hexagonal Y2Ir3Si (P6_3/mmc), (10-12) face / PET-MAD, on a structure that it relaxed and DFT didn't / C adsorption energy from a machine-learned potential (structure relaxed with the same potential) 1.46 eV
orthorhombic Nd2RhGe6 (Amm2), (113) face / PET-MAD, on a structure that it relaxed and DFT didn't / C adsorption energy from a machine-learned potential (structure relaxed with the same potential) 2.56 eV / MLIP adsorption energy of CH3 (MLIP-relaxed structure) 0.15 eV / ΔE_ads(C) − ΔE_ads(CH3) (MLIP energies, MLIP-relaxed geometry) 2.41 eV